ordered In0.5Ga1.5NAs (Pm), neutral missing As atom (VAs) (next to 4 Ga), 32-atom cell; hybrid DFT (HSE06); DOS near EF (about ±0.4 eV): 0.077 states/eV per atom
Ca2Ni3ZnSi4 (C222), Pd atom occupying a Ni lattice site (PdNi) (4-fold site), 1 in 9; DFT (LDA); DOS near EF (about ±0.4 eV): 0.430 states/eV per atom